Pca2₁ HfO₂ with 3.12% Mg on cation sites, compensated by vacancies on 1.56% of O sites, ε_xx = ε_yy = -2% referred to the polar phase's (001) plane, this phase's own lowest-energy orientation, one SQS realization, Hf₃₁MgO₆₃ by LDA (remark: not checked against measurements) → smallest pseudocubic lattice constant 4.876 Å, median of the three pseudocubic lattice parameters 5.070 Å, longest pseudocubic lattice constant 5.196 Å
antipolar orthorhombic (Pbca) ZrO2 with Ba on 3.12% of the cation sites and compensating vacancies on 1.56% of the O sites, clamped to the polar phase's (001) plane at -2% biaxial strain, in its own lowest orientation, one quasi-random Zr31BaO63 cell by r²SCAN+rVV10 (remark: not checked against measurements) → smallest pseudocubic lattice constant 4.961 Å, median of the three pseudocubic lattice parameters 5.186 Å, longest pseudocubic lattice constant 5.291 Å
yttrium and niobium co-doped tetragonal-phase HfO₂ (P42/nmc), at 6.25% and 6.25% of cation sites, respectively, stress-free, Hf₂₈Y₂Nb₂O₆₄ SQS supercell, one configuration by PBEsol (remark: not checked against measurements) → smallest pseudocubic lattice constant 5.065 Å, median of the three pseudocubic lattice parameters 5.077 Å, longest pseudocubic lattice constant 5.174 Å
nonpolar orthorhombic Pbcn Hf₀.₅Zr₀.₅O₂ co-doped with 6.25% Nb on the cation sublattice and 3.12% N on the anion sublattice, stress-free, Hf₁₅Zr₁₅Nb₂O₆₂N₂ SQS supercell, one configuration by r2SCAN (remark: not checked against measurements) → smallest pseudocubic lattice constant 4.938 Å, median of the three pseudocubic lattice parameters 5.217 Å, longest pseudocubic lattice constant 5.732 Å
monoclinic (P21/c) Hf0.5Zr0.5O2 with Ce on 6.25% of the cation sites, clamped to the polar phase's (111) plane at -1% biaxial strain, in its own lowest orientation, one quasi-random Hf15Zr15Ce2O64 cell by PBEsol (remark: not checked against measurements; the monoclinic phase is strongly distorted) → smallest pseudocubic lattice constant 5.071 Å, median of the three pseudocubic lattice parameters 5.182 Å, longest pseudocubic lattice constant 5.377 Å
6.25 cat.% Sr-doped tetragonal (P42/nmc) ZrO₂ with charge-compensating vacancies on 3.12% of the oxygen sites and the dopants filling consecutive cation planes perpendicular to the c axis of the polar phase, no applied stress or strain, modeled with a Zr₃₀Sr₂O₆₂ cell by LDA (remark: not checked against measurements; the tetragonal cell is distorted, and is tetragonal only on average) → smallest pseudocubic lattice constant 5.078 Å, median of the three pseudocubic lattice parameters 5.096 Å, longest pseudocubic lattice constant 5.110 Å
monoclinic ZrO₂, space group P21/c, doped with beryllium (3.12% of cation sites) and containing 1.56% compensating oxygen vacancies, ε_xx = ε_yy = 0% referred to the polar phase's (001) plane, this phase's own lowest-energy orientation, one SQS realization, Zr₃₁BeO₆₃ by LDA (remark: not checked against measurements) → smallest pseudocubic lattice constant 5.034 Å, median of the three pseudocubic lattice parameters 5.208 Å, longest pseudocubic lattice constant 5.236 Å
non-polar orthorhombic (Pbcn) HfO2 with Ce on 6.25% of the cation sites, with the dopants filling adjacent cation planes in turn, normal to the polar phase's c axis, no applied stress or strain, modeled with a Hf₃₀Ce₂O₆₄ cell by r²SCAN+rVV10 → smallest pseudocubic lattice constant 4.947 Å, median of the three pseudocubic lattice parameters 5.216 Å, longest pseudocubic lattice constant 5.698 Å
monoclinic HfO₂, space group P21/c, with Y on 6.25% and Nb on 6.25% of cation sites, ε_xx = ε_yy = -2% referred to the polar phase's (001) plane, this phase's own lowest-energy orientation, one SQS realization, Hf₂₈Y₂Nb₂O₆₄ by PBEsol (remark: not checked against measurements) → smallest pseudocubic lattice constant 4.929 Å, median of the three pseudocubic lattice parameters 5.131 Å, longest pseudocubic lattice constant 5.357 Å
tetragonal (P42/nmc) phase of ZrO₂ doped with Mg on 9.38% of cation sites, with 4.69% of the O sites vacant for charge compensation, stress-free, Zr₂₉Mg₃O₆₁ SQS supercell, one configuration by PBEsol (remark: not checked against measurements) → smallest pseudocubic lattice constant 5.060 Å, median of the three pseudocubic lattice parameters 5.063 Å, longest pseudocubic lattice constant 5.115 Å
tetragonal (P42/nmc) phase of HfO₂ doped with Nd on 6.25% of cation sites, with 1.56% of the O sites vacant for charge compensation, stress-free, Hf₃₀Nd₂O₆₃ SQS supercell, one configuration by PBEsol (remark: not checked against measurements; the tetragonal cell is distorted, and is tetragonal only on average) → smallest pseudocubic lattice constant 5.099 Å, median of the three pseudocubic lattice parameters 5.103 Å, longest pseudocubic lattice constant 5.142 Å
aluminum and gadolinium co-doped monoclinic ZrO₂ (P21/c) on 3.12% and 3.12% of cation sites respectively, with 1.56% of O sites vacant for charge compensation, stress-free, Zr₃₀AlGdO₆₃ SQS supercell, one configuration by HSE06 (remark: not checked against measurements) → smallest pseudocubic lattice constant 5.161 Å, median of the three pseudocubic lattice parameters 5.198 Å, longest pseudocubic lattice constant 5.309 Å